compound & space group & system & functional & remark & result \\
\hline
stannite Cu2CdGeSe4 & I-42m & Ag substituting for Cd, 1 in 5 & r²SCAN & - & a 5.769 Å; c-axis length 11.04 Å; avg. dopant–NN distance (4 neighbors) 2.627 Å; volume change per atom -0.509 % \\
alpha-PbO2-type GeO2 & - & platinum substituting for germanium (PtGe), 1 in every 16 substituted & HSE & - & a 4.312 Å; b-axis length 5.335 Å; c-axis length 4.792 Å; avg. dopant–NN distance (6 neighbors) 1.971 Å; volume change per atom 1.098 % \\
Co1 Cu1 & R-3m & gold substituting for copper (AuCu) (next to 3 Co and 9 Cu), x_Au = 6.25% & r²SCAN & - & a 2.512 Å; c-axis length 49.72 Å; avg. dopant–NN distance (12 neighbors) 2.573 Å; volume change per atom 1.885 % \\
CsCl-type TiRu & - & cadmium substituting for titanium (CdTi), 1 in every 16 substituted & r²SCAN & - & a 3.074 Å; avg. dopant–NN distance (8 neighbors) 2.745 Å; volume change per atom 0.715 % \\
Co2 Mo1 Pt1 & I-4m2 & - & r²SCAN & - & a 3.713 Å; c-axis length 7.574 Å; theoretical density 13.01 g/cm^3; average distance from each atom to its closest neighbor 2.625 Å; minimum nearest-neighbour distance 2.625 Å \\
Si5C & Cmc21 & O substituting for C, 1 in 6 & r²SCAN & - & a 3.507 Å; b-axis length 9.851 Å; c-axis length 12.51 Å; avg. dopant–NN distance (4 neighbors) 2.409 Å; volume change per atom 1.007 % \\
Pt1 S7 Se1 Sn3 & Cm & nitrogen substituting for sulfur (NS) (site 4 of 5), 1 in every 14 substituted & r²SCAN & - & a 12.47 Å; b-axis length 7.452 Å; c-axis length 7.197 Å; avg. dopant–NN distance (3 neighbors) 2.159 Å; volume change per atom -1.721 % \\
Au3 Ga1 La2 Zn4 & P-4m2 & indium substituting for zinc (InZn) (site 1 of 3), 1 in every 16 substituted & r²SCAN & - & a 4.334 Å; c-axis length 11.00 Å; avg. dopant–NN distance (4 neighbors) 2.740 Å; volume change per atom 1.091 % \\
4H-ZnS & P63mc & Sb substituting for S (site 2 of 2), 1 in 16 & r²SCAN & - & a 3.826 Å; c-axis length 12.66 Å; avg. dopant–NN distance (4 neighbors) 2.539 Å; volume change per atom 2.516 % \\
Ca1 Ge2 Pd1 Ru1 & I-4m2 & platinum substituting for palladium (PtPd), 1 in every 5 substituted & r²SCAN & - & a 4.156 Å; c-axis length 10.51 Å; avg. dopant–NN distance (4 neighbors) 2.464 Å; volume change per atom -0.006 % \\
β-Y2NCl3 & - & - & r²SCAN & - & a 15.78 Å; b-axis length 3.826 Å; c-axis length 10.53 Å \\
Ge7SSe5Te & Cm & Cl substituting for Se (site 4 of 5), 1 in 15 & GGA-PBEsol & - & a 6.760 Å; b-axis length 3.969 Å; c-axis length 23.09 Å; avg. dopant–NN distance (6 neighbors) 2.917 Å; volume change per atom 0.035 % \\
N5 Ti2 V1 Zr2 & I4mm & - & r²SCAN & - & a 3.097 Å; c-axis length 21.95 Å \\
Ge2 Pd6 Sb1 & P31m & lead substituting for antimony (PbSb), 1 in every 6 substituted & r²SCAN & - & a 7.042 Å; c-axis length 3.346 Å; avg. dopant–NN distance (9 neighbors) 2.742 Å; volume change per atom 0.461 % \\
Bi2 Ca2 Se5 & P-3m1 & cadmium substituting for bismuth (CdBi), 1 in every 8 substituted & r²SCAN+D3(BJ) & - & a 4.143 Å; c-axis length 16.42 Å; avg. dopant–NN distance (6 neighbors) 2.898 Å; volume change per atom -1.910 % \\
Mo3Al8 & C2/m & - & r²SCAN & - & a 9.174 Å; b-axis length 3.633 Å; c-axis length 10.03 Å \\
beta-W & - & substitutional lanthanum (LaW) (14-fold site), 1 in every 32 substituted & r²SCAN & - & a 5.087 Å; avg. dopant–NN distance (14 neighbors) 3.022 Å; volume change per atom 2.053 % \\
Sc4Ge3 & I-43d & Sn substituting for Ge, 8.33% Sn & r²SCAN & - & a 8.300 Å; avg. dopant–NN distance (8 neighbors) 2.950 Å; volume change per atom 1.602 % \\
Al4 Hf1 Zr1 & F-43m & scandium substituting for zirconium (ScZr), 1 in every 4 substituted & r²SCAN & - & a 7.471 Å; avg. dopant–NN distance (16 neighbors) 3.137 Å; volume change per atom 0.154 % \\
Po1 Ti1 & P6_3/mmc & tin substituting for polonium (SnPo), 1 in every 18 substituted & r²SCAN & doubtful: the cells may differ in a second way, such as a distortion that only some of them made, so their differences needn't come from the stated change & a 3.923 Å; c-axis length 7.273 Å; avg. dopant–NN distance (6 neighbors) 2.719 Å; volume change per atom 2.784 % \\
Ag1 Ca2 N1 Rh1 & P4/mmm & strontium substituting for calcium (SrCa), 1 in every 12 substituted & r²SCAN & - & a 5.058 Å; c-axis length 3.793 Å; avg. dopant–NN distance (2 neighbors) 2.628 Å; volume change per atom 1.356 % \\
Rh2CuSi & P4/mmm & - & r²SCAN & - & a 2.876 Å; c-axis length 6.096 Å \\
Hg2 Mg1 Te3 & Cmc2_1 & - & HSE & - & a 13.82 Å; b-axis length 7.982 Å; c-axis length 7.575 Å; theoretical density 6.424 g/cm^3; average distance from each atom to its closest neighbor 2.812 Å; minimum nearest-neighbour distance 2.798 Å \\
Ga3 In1 S1 Se3 & - & iron substituting for gallium (FeGa) (next to 1 In, 1 S and 2 Se) in a sheet, 1 in every 12 substituted & r²SCAN & - & a 3.794 Å; b-axis length 6.608 Å; thickness between the outermost atoms 5.127 Å; avg. dopant–NN distance (4 neighbors) 2.430 Å; relative change in area per atom 0.844 % \\
Cd1 In2 S2 Se2 & C2 & lead substituting for indium (PbIn) (site 1 of 2), 1 in every 10 substituted & HSE & - & a 8.251 Å; b-axis length 11.45 Å; c-axis length 5.871 Å; avg. dopant–NN distance (4 neighbors) 2.734 Å; volume change per atom 1.592 % \\
tetradymite-type Sb2SeTe2 & R-3m & Pb substituting for Sb, 1 in 14 & r²SCAN+D3(BJ) & - & a 4.193 Å; c-axis length 30.62 Å; avg. dopant–NN distance (6 neighbors) 3.107 Å; volume change per atom -0.043 % \\
Sr2IrInO6 & C2/m & - & r²SCAN & - & a 9.819 Å; b-axis length 5.651 Å; c-axis length 5.778 Å \\
Al4 In1 Y5 & P4/mmm & - & r²SCAN & - & a 3.607 Å; c-axis length 18.42 Å \\
O8 Sc1 Si2 Ta1 & I-4m2 & - & GGA-PBEsol & - & a 6.489 Å; c-axis length 5.916 Å; theoretical density 5.467 g/cm^3; average distance from each atom to its closest neighbor 1.704 Å; average nearest-neighbor distance around Si (CN = 4) 1.631 Å \\
CdS & Pmmn & Se substituting for S (site 1 of 2), 1 in 12 & r²SCAN & - & a 4.203 Å; b-axis length 12.92 Å; c-axis length 6.211 Å; avg. dopant–NN distance (4 neighbors) 2.617 Å; volume change per atom 1.422 % \\
Ca3 Pt7 Zn2 & C2/m & aluminum substituting for zinc (AlZn), 1 in every 6 substituted & r²SCAN & - & a 9.485 Å; b-axis length 5.476 Å; c-axis length 8.965 Å; avg. dopant–NN distance (6 neighbors) 2.523 Å; volume change per atom 0.095 % \\
In2 O1 Y4 & P2_1/m & - & r²SCAN & - & a 6.366 Å; b-axis length 6.859 Å; c-axis length 9.063 Å \\